Computed values

Within rev-vdW-DF2//PBE0-D3(BJ), the gas-phase reaction AlH2(Me-amd) → AlH2 + Me-amd (Me-amd: N,N'-dimethylacetamidinate) (remark: not checked against measurements) is found to have an enthalpy of reaction at 298 K of 471.9 kJ/mol.

Within r²SCAN, Co_B in cubic BAs [F-43m, cubic] is found to have an unpaired electron number in the q = +1 state of 1, an unpaired electron number in the q = 0 state of 2, a local magnetic moment on the Co atom in charge state +1, within its PAW sphere of 0.96 Bohr magnetons and a local magnetic moment on the Co atom in charge state 0, within its PAW sphere of 1.49 Bohr magnetons.

A surface Ru atom (bonded to 6 Al and 4 Ru, and to N of the adsorbate; 0.2 Å above the adsorbate-free surface's top heavy atom; one of 2 alike) beside intact adsorbed NH2 on clean RuAl(110) slab (coverage 1.00 per nm²) was studied in r2SCAN ΔSCF on r2SCAN+rVV10 geometries (remark: its lab check passed, but had no case like this), where its Ru 3d5/2 relative binding energy (substrate line set to zero) equals 0.39 eV, its initial-state term of ΔEB(Ru 3d5/2) relative to the substrate line equals 0.52 eV and its Ru 3d5/2 XPS shift due to final-state effects, measured from the substrate's own peak equals -0.13 eV.

Within ωB97M-V//ωB97X-D3(BJ), cleavage of the RuBr2(CO)–CO bond in gas-phase RuBr2(CO)2 (remark: not checked against measurements) is found to have a bond cleavage energy at 0 K of 1.47 eV.